Crystal, Space group, Functional, Result
NbVCAs, P63mc, r2SCAN meta-GGA, mean Bader charge (Nb) 1.48 e; mean Bader charge (V) 1.35 e; mean Bader charge (C) -1.81 e; mean Bader charge (As) -1.02 e
Ru7IrO16, Immm, r2SCAN meta-GGA, mean Bader charge (Ru) 1.88 e; mean Bader charge (Ir) 1.90 e; mean Bader charge (O) -0.94 e